Calculated properties

When tetragonal Rh15CuNb16 (space group I4/mmm) is calculated with mBEEF, the DOS within ~0.4 eV of EF is 0.826 states/eV per atom. We ran HSE06 on substitutional silicon on the gallium site (Si_Ga) in tetragonal GaZn4Au (space group P4/mmm) (1 of 4 replaced) and found that its DOS within ~0.4 eV of EF is 0.206 states/eV per atom. We ran r2SCAN on a neutral calcium vacancy defect (v_Ca) (10-fold site) in triclinic CuCa4 (space group P-1) (supercell size: 30 atoms) and found that its DOS within ~0.4 eV of EF is 0.892 states/eV per atom. We ran SCAN on orthorhombic AlRu4Ge5 (space group Amm2) and found that its DOS within ~0.4 eV of EF is 0.436 states/eV per atom, its spin polarisation of the electronic states near the Fermi level is 34.80 % and its maximum atom-resolved spin moment is 0.577 μ_B. When a neutral In vacancy (10-fold site) in Au6AgIn2Sb (space group Cm) (30-atom cell) is calculated with r2SCAN, the DOS within ~0.4 eV of EF is 0.303 states/eV per atom. We ran LDA on substitutional platinum on the rhodium site (Pt_Rh) in B2 rhodium aluminide (space group Pm-3m) (1 of 16 replaced) and found that its DOS within ~0.4 eV of EF is 0.396 states/eV per atom. When rhombohedral Sn3Ti6ZrSi (space group R3m) is calculated with r2SCAN, the DOS within ~0.4 eV of EF is 0.860 states/eV per atom and the alloy formation enthalpy from the R-3m parent compounds ZrTi6Sn4 and ZrTi6Si4 is -14.85 meV atom⁻¹. We ran HISS on a neutral rhodium vacancy defect (v_Rh) in cubic Rh6Ca2B (space group Fm-3m) (supercell size: 36 atoms) and found that its DOS within ~0.4 eV of EF is 0.457 states/eV per atom. We ran HSE03 on cubic CdNi4Dy (space group F-43m) (remark: not the ground state) and found that its DOS within ~0.4 eV of EF is 0.915 states/eV per atom, its spin polarisation of the electronic states near the Fermi level is -71.93 % and its maximum atom-resolved spin moment is 4.587 μ_B. When a neutral bromine vacancy defect (Va_Br) in orthorhombic VBr2I (space group Cmcm) (supercell size: 32 atoms) is calculated with LDA, the DOS within ~0.4 eV of EF is 0.705 states/eV per atom, the spin polarisation of the electronic states near the Fermi level is 78.89 %, the total spin magnetic moment of the cell is 16.3 μ_B and the maximum atom-resolved spin moment is 2.127 μ_B. When YbNi2Si2 (space group Fmmm) is calculated with r²SCAN+SOC, the DOS within ~0.4 eV of EF is 0.590 states/eV per atom. When tetragonal NiIr3Sc4 (space group I4/mmm) is calculated with LDA, the DOS within ~0.4 eV of EF is 0.454 states/eV per atom.